DFT results

Calculations on trigonal intermetallic Co5Pd (P-3m1) with LAK yield a magnetic moment of 1.64 μB/atom.
Calculations on rhombohedral intermetallic MgNi4Ga3 (R-3m) with PET-OMat-S (machine-learned potential) yield a ΔHf of -0.36 eV per atom.
With PBEsol, we obtain for rhombohedral sodium erbium telluride NaErTe2 (R-3m) a near-Fermi-level density of states (DOS, window half-width ≈ 0.2 eV) of 1.746 states/eV per atom, an avg. Fermi velocity vF of 0.699 10⁵ m/s, an electron spin polarization in an energy window around EF of -85.79 % and a maximum local spin moment of 2.610 Bohr magnetons.
With MACE-MPA-0 (machine-learned potential), we obtain for hexagonal gadolinium lanthanum oxide GdLaO3 (P63/mmc) a bulk modulus B0 of 114 GPa.
With HSE06+D3(BJ), we obtain for monoclinic AgH4C2N3O2 (P21/c) a calculated band gap of 3.81 eV.
With HSE06, we obtain for rhombohedral manganese titanium chloride MnTiCl6 (R-3) (+1.12% shear strain between [11-20] and [0001]) a maximum local spin moment of 4.573 Bohr magnetons, an E_strain of 0.210 meV/atom and a shear stress of 0.253 GPa.
Calculations on orthorhombic intermetallic PtRh3Al (Imm2) with r2SCAN yield a Debye temperature ΘD from the average sound velocity of 378.9 K.
With HSE06, we obtain for orthorhombic intermetallic Au6GaBi (Pmm2) (remark: doubtful: it includes the strain energy of another functional's geometry) a ΔHf of 0.00 eV per atom.
Calculations on monoclinic zirconium iron nickel antimonide Zr4FeNiSb2 (Pm) with HSE06 yield a ΔHf of -0.47 eV per atom.
With PBEsol, we obtain for RbHg2GaTe4 (I222) (remark: without LO-TO splitting) an ω_max(Γ) of 207 1/cm.
With HSEsol, we obtain for trigonal ordered Ti0.25Zr0.75S0.25Se1.75 (P3m1) (+1.2% biaxial strain in the (0001) plane) a calculated band gap of 0.78 eV.
With r2SCAN, we obtain for tetragonal intermetallic Pt5LiAg2 (I4/mmm) (-3% biaxial strain in the (001) plane) an average volume per atom of 14.8 Å³/atom.
Calculations on orthorhombic intermetallic CoPd2 (Immm) (+2.25% biaxial strain in the (001) plane) with MEAM (force field) yield an average volume per atom of 13.8 Å³/atom.
Calculations on LaCoIn5 (P4/mmm) with HSE06 yield a near-Fermi-level density of states (DOS, window half-width ≈ 0.2 eV) of 0.302 states/eV per atom.
Calculations on rhombohedral lithium calcium silver arsenide Li2CaAg2As2 (R-3m) with LAK yield a near-Fermi-level density of states (DOS, window half-width ≈ 0.2 eV) of 0.049 states/eV per atom.
Calculations on C6H4FNO2 (P-1) (at 1.5 GPa) with HSE06+D3 yield a calculated lowest direct band-gap energy E_dir of 4.856 eV.
Calculations on rhombohedral lanthanum gallium telluride La2GaTe (R-3m) with HSE06 yield a near-Fermi-level density of states (DOS, window half-width ≈ 0.2 eV) of 0.426 states/eV per atom and an avg. Fermi velocity vF of 5.265 10⁵ m/s.
With HSE06, we obtain for orthorhombic LuZrNO2 (Imma) an absorption edge at α = 10 μm⁻¹ of 3.458 eV, an optical reflectivity at a wavelength of 589 nm of 19.41 %, an optical constant n at 589 nm of 2.572, an optical extinction coefficient at a wavelength of 589 nm of 0.085, an optical constant n at 193 nm of 2.243 and an optical extinction coefficient at a wavelength of 193 nm of 0.989.
With PBEsol, we obtain for monoclinic molybdenum tungsten antimonide MoWSb3 (Cm) (at 2 GPa) an average volume per atom of 20.4 Å³/atom.
Calculations on tetragonal ordered Mg0.4Hg0.6Te (I-4m2) with HSE06 yield a calculated lowest direct band-gap energy E_dir of 1.115 eV.
Calculations on PbGe2Cl6 (C2/m) (-1% uniaxial strain along [100]) with r2SCAN+rVV10 yield an average volume per atom of 31.1 Å³/atom.
With PBEsol, we obtain for tetragonal intermetallic MoIrCo6 (P4/mmm) (remark: doubtful) an electron spin polarization in an energy window around EF of 6.17 %.
Calculations on monoclinic C12H12S4 (P21/c) with r2SCAN+D3(BJ) (remark: without LO-TO splitting) yield an ω_max(Γ) of 3116 1/cm.
With TASK, we obtain for ScO2 (C2/m) (-2.4% biaxial strain in the (001) plane) an average electron effective mass of 1.42 m0.
Calculations on orthorhombic HfZr2CoNi2Al3 (Amm2) (-1% biaxial strain in the (001) plane) with HSE06 yield a near-Fermi-level density of states (DOS, window half-width ≈ 0.2 eV) of 0.452 states/eV per atom, an E_strain of 1.323 meV/atom and an average in-plane stress (σxx + σyy)/2 (tensile > 0) of -1.989 GPa.
Calculations on InGa6As7 (R3m) with HSE06 yield a lattice constant a of 4.053 Å, a c-axis length of 69.64 Å, a ρ of 5.318 g/cc and a mean NN distance of 2.465 Å.
With PBEsol, we obtain for rhombohedral CuMn2IO6 (R3) a magnetic moment of 0.80 μB/atom.
Calculations on tetragonal B2PAs (I-42d) with DD-RSH-CAM yield a calculated lowest direct band-gap energy E_dir of 2.026 eV.
Calculations on tetragonal ordered FeIn0.2Al0.8 (P4/mmm) with SevenNet-l3i5 (machine-learned potential) yield an average volume per atom of 12.7 Å³/atom.
With PBEsol+DMFT, we obtain for Pd5Ag2Sb (I4/mmm) a largest long-lived d-shell local moment in the paramagnetic state of 0.020 Bohr magnetons, a largest instantaneous d-shell magnetic moment of 0.665 Bohr magnetons and a QP mass enhancement of 1.033.
With PBEsol, we obtain for PbBi2HfO6 (R3) a reciprocal of the direction-averaged inverse hole effective mass of 1.000 m0.
Calculations on tetragonal intermetallic VCrPt6 (P4/mmm) (-0.75% biaxial strain in the (001) plane) with HSE06 yield an average in-plane stress (σxx + σyy)/2 (tensile > 0) of -2.052 GPa.